compound & symmetry & case & theory & result \\
\hline
Pb3SnC2Ge2 & No. 25 & - & DFT-r2SCAN & volume per atom 24.2 Å^3/atom \\
Fr6Se2IBr & P-6m2 & -1% biaxial strain in the (0001) plane & DFT-r2SCAN & strain energy 0.545 meV/atom; avg. in-plane stress (+ = tension) -0.152 GPa \\
ZrHfGe2O8 & No. 119 & biaxial ε∥ = +1.6%, (100) plane & DFT-r2SCAN & lowest optical phonon frequency at Γ (imaginary shown as negative) 130.2 1/cm; directionally averaged lattice thermal conductivity κL at 300 K 8.871 W m⁻¹ K⁻¹; κL (⊥ c, 300 K) 8.618 W m⁻¹ K⁻¹; lattice thermal conductivity κL along c at 300 K 9.377 W m⁻¹ K⁻¹; orientation-averaged phonon thermal conductivity at 300 K for isotopically pure material 8.940 W m⁻¹ K⁻¹ \\
SnBePAs & No. 9 & - & PET-OMat-S (machine-learned potential) & B0 66 GPa \\